Computed values

## 4H-SiC, Au at the Si position, 4H polytype, hexagonal (h) Si site, neutral, 3 unpaired electrons
HSE06 (partly with r²SCAN force constants) + T-matrix results
remark: not checked against measurements; leaves out scattering by the defect's spin or reorientation; from a small supercell, whose images affect the defect strongly
lowest phonon scattering resonance frequency (sharp or broad) from phase-shift analysis: 2.9 THz

## c-BN, C at the B position, charge -1, C relaxed off the site
r²SCAN + T-matrix results
remark: not checked against measurements; the defect's scattering is probably a little low; a charged defect's resonance can depend on the cell's size
lowest phonon scattering resonance frequency (sharp or broad) from phase-shift analysis: 12 THz